Simulation summary

MACE-MPA-0 (machine-learned potential) gives MnPb₂ (I4/mcm) (remark: not the ground state) a compression modulus of 44 GPa.
PET-OMat-S (machine-learned potential) gives Zr3TiCo2Ni2Ge4 (Pm) a compression modulus of 151 GPa.
PBEsol gives Ti₂V₄W₃ (P-3m1) a compression modulus of 215 GPa.
PBEsol gives ReWCr₁₀ (P-1) a compression modulus of 293 GPa.
PBEsol gives ScZrRuIn (P4mm) a compression modulus of 116 GPa.
PBEsol predicts that BaAl₄O₇ (Pmn2₁) has a compression modulus of 38 GPa.
PET-MAD-S 1.6 (machine-learned potential) gives TiTaWRu (P4mm) a compression modulus of 190 GPa.
PET-OMat-S (machine-learned potential) predicts that CoPtAl₂ (P2₁) has a compression modulus of 165 GPa.
PET-OMat-S (machine-learned potential) predicts that AgCu₆ (Immm) has a compression modulus of 130 GPa.
MACE-MPA-0 (machine-learned potential) predicts that YTi₂Co₃ (P4/mmm) has a compression modulus of 125 GPa.
rigid-ion Morse (force field) predicts that MgZn₃Ge₂O₈ (R-3m) has a compression modulus of 180 GPa.
r2SCAN predicts that LaGa (Cmcm) has a compression modulus of 59 GPa.
rVV10 predicts that Hf2Ti2VSe10 (C2/m) has a compression modulus of 37 GPa.
PBEsol gives Sc₆ON₄ (C2/m) a compression modulus of 173 GPa.
MACE-MPA-0 (machine-learned potential) gives La2Pd4Zn3Hg (C222) a compression modulus of 76 GPa.
PBEsol gives RaWF₆ (R-3m) (remark: doubtful: it relaxed to a cell whose proportions differ from the given one's by over 8%) a compression modulus of 51 GPa.